## CdZnCr4Se8 (No. 216)
r²SCAN results
magnetic moment: 0.86 μB/atom

## CuPdF4 (No. 4)
r²SCANh results
magnetic moment: 0.00 μB/atom

## Pm2O3 (R-3c)
r²SCAN results
remark: 4f moments left out
magnetic moment: 0.00 μB/atom

## CuAlTe2 (No. 115)
r²SCAN+rVV10 results
magnetic moment: 0.00 μB/atom

## Cs2PtHg (Cmcm)
GGA-PBE results
magnetic moment: 0.00 μB/atom

## Ba2LaSc3O8 (No. 123)
GGA-PBE results
magnetic moment: 0.00 μB/atom

## CsLu3O5 (No. 47)
r²SCAN results
magnetic moment: 0.00 μB/atom

## RbTaWO6 (No. 74)
r²SCAN results
magnetic moment: 0.00 μB/atom

## CaO2 (No. 14)
r²SCAN results
magnetic moment: 0.00 μB/atom

## Ba2CdSb2 (No. 36)
r²SCAN+rVV10 results
magnetic moment: 0.00 μB/atom

## LiFePdF6 (No. 146)
r²SCAN+U results
magnetic moment: 0.33 μB/atom

## Li3Fe3MoO8 (No. 166)
r²SCAN+U results
magnetic moment: 0.87 μB/atom

## Cs2MnF4 (No. 139)
r²SCAN+rVV10 results
magnetic moment: 0.00 μB/atom

## Sr2ZrTiSe6 (No. 11)
r²SCAN+D3 results
magnetic moment: 0.00 μB/atom

## Cd2TeS (No. 33)
HSEsol results
magnetic moment: 0.00 μB/atom

## Ag2Te (No. 19)
GGA-PBE results
magnetic moment: 0.00 μB/atom